(hexafluoroacetylacetonato)(1,5-cyclooctadiene) Cu H-loss step Cu(hfac)(cod)* → Cu(cyclo[CCH2CH2CHCHCH2CH2CH])(hfac)* + H* on Al-terminated θ-CuAl2(001) precovered with 3.8 CH3 per nm², 1.83 nm² cell, cod: 1,5-cyclooctadiene, hfac: hexafluoroacetylacetonate / r2SCAN+rVV10//rev-vdW-DF2 (remark: the same calculation in rev-vdW-DF2 missed its lab check on clean surfaces' barriers; the surface itself rearranges; the search may have missed a lower arrangement of the layer; the barrier may be too low, as DFT didn't follow the whole path; the clean surface was searched harder than the layer; the clean surface's value is doubtful; it binds differently on the clean surface) / energy of the transition state less that on the clean surface, both relative to the gas -0.58 eV
C-type yttrium oxide, complex formed by H in an interstitial position and H in an interstitial position, charge -1, spin 1/2, about C3 symmetry, nucleus: O with 4 Y at 2.25 to 2.31 Å and 1 H at 2.53 Å, 2.53 Å from the atom with the most spin, mean of 3 alike / r2SCAN on HSE06 geometries (remark: this charge is never the stable one; in a test radical the isotropic part was over 25% off the all-electron value) / isotropic ¹⁷O hyperfine coupling a -14.1 MHz / axial ¹⁷O hyperfine coupling b (A∥ = a + 2b) -8.14 MHz
hydroxyl-terminated wurtzite ZnO(0001) with bridging OH at a surface density of 5.6 nm⁻², surface O atom (bonded to H and 2 Zn; donating an H bond to O; 0.2 Å above the adsorbate-free surface's top heavy atom) beside the adsorbed product of the step O-ZnEt* + H2O2 → O-Zn(OEt)* + H2O (earlier: ZnEt2 binds at O-H and loses Et as C2H6), θ = 0.92 nm⁻² / HSE06 ΔSCF on r2SCAN+rVV10 geometries (remark: its lab check passed, but had no case like this; the slab has an unscreened polarization field; the slab's own field lowers the top's lines by roughly 0.2 eV against the substrate's; the product may have lower forms) / core-level O 1s binding energy (from the vacuum level of the adsorbate-free surface, calibrated to one measured line) 533.19 eV / core-level O 1s binding-energy shift (relative to the substrate's own line) 0.08 eV
structurally distorted (100)-oriented cubic TaN with a bare surface, surface Ta atom (bonded to 5 N, and to Cl of the adsorbate; 0.6 Å below the adsorbate-free surface's top heavy atom; one of 5 alike) beside intact adsorbed Si2Cl6, θ = 0.65 nm⁻² / RPBE ΔSCF on r2SCAN+rVV10 geometries (remark: its lab check passed, but had no case like this; the thin slab distorts; the surface is metastable, as it has a lower form; partly dissociated, with a bond stretched by over 18%; the slab is probably too thin, so it may be 0.4 eV off; its calibration, in a metal, may not carry over) / core-level Ta 4f7/2 binding energy (from the Fermi level, calibrated to one measured line) 23.84 eV
Al(N(CH3)2)(C2H5)2 adsorbed on Al-terminated D0₂₃-ZrAl3(110) / detailed balance with unit sticking on r2SCAN+rVV10//rev-vdW-DF2 (remark: the same calculation in rev-vdW-DF2 missed its lab check on binding energies; some starts fell apart, so it may be short-lived) / log10 of the desorption rate constant in s⁻¹ (200 °C) -4.7 / log10 of the desorption rate constant in s⁻¹ (300 °C) -0.5 / log10 of the desorption rate constant in s⁻¹ (400 °C) 2.5
the aqueous cleavage of the Si-Si bond of SiH(SiH3)2-SiH3 (a cluster model of silicon) by HF, 2 further explicit waters, etchant at 1 mol/L, direct path with no adduct / ωB97M-V/C-PCM//B3LYP-D4 (remark: this method missed its lab check; the change with temperature is unreliable) / log10 of the Eyring rate per bond in s⁻¹ (80 °C, 1 mol/L of etchant) -10.9
antipolar Pbca Hf0.5Zr0.5O2 with a cation-site Si fraction of 6.25% and an uncompensated O-site vacancy fraction of 1.56%, no applied stress, one SQS realization with cell contents Hf15Zr15Si2O63 / r2SCAN+rVV10 / effective coordination number of O 3.2 / mean bond length of O 2.089 Å
bare (0001)-oriented β-Si3N4 surface, surface Si atom (bonded to 3 N, and to O of the adsorbate; 0.3 Å below the adsorbate-free surface's top heavy atom; Si-N 1.70 to 1.76 Å, Si-adsorbate O 1.65 Å) beside intact adsorbed Si(OEt)4, θ = 0.67 nm⁻² / r2SCAN on r2SCAN+rVV10 geometries (remark: the surface is metastable, as it has a lower form; partly dissociated, with a bond stretched by over 18%) / Bader charge of Si (ground state) 3.10 e / Bader charge of Si (with the core hole, counting its charge) 3.10 e